Simulation summary

formula  symmetry  theory  remark  excess enthalpy over a mechanical mixture of Pm BiSbSeTe2 and Pm InSbSeTe2 [meV/atom]
InBiSb2Se2Te4  Pm, #6  r²SCAN  doubtful: it includes the strain energy of another functional's geometry  2.872